Computed values

Task: estimate the HSE06+SOC result for BaBi2Se4 [No. 63].
Answer: intrinsic Seebeck coefficient at 300 K with DOS scattering -613 μV K⁻¹, intrinsic Seebeck coefficient at 600 K with DOS scattering -318 μV K⁻¹ and intrinsic Seebeck coefficient at 900 K with DOS scattering -209 μV K⁻¹